First-principles data

Task: estimate the PET-OMat-S (machine-learned potential) result for ZrTe (P-6m2) (+2.4% biaxial strain in the (10-10) plane, other dimensions held).
Answer: E_strain 21.14 meV/atom and mean in-plane normal stress in the tension-positive convention 5.541 GPa

Q: What does DFT (r2SCAN) give for YScV2O8 (I-4) (+0.75% biaxial strain in the (001) plane)?
A: The E_strain is 1.202 meV/atom and the mean in-plane normal stress in the tension-positive convention is 2.271 GPa.

Q: What does SevenNet-l3i5+D3(BJ) (machine-learned potential) give for ScGaAl2N4 (Cm) (-3% uniaxial strain along [001])?
A: The E_strain is 6.592 meV/atom and the stress along the uniaxial loading direction (positive for tension) is -5.923 GPa.

Task: estimate the SevenNet-l3i5+D3(BJ) (machine-learned potential) result for CaIn2O4 (Cmcm) (biaxial ε∥ = +0.5%, (100) plane).
Answer: E_strain 0.569 meV/atom and mean in-plane normal stress in the tension-positive convention 1.406 GPa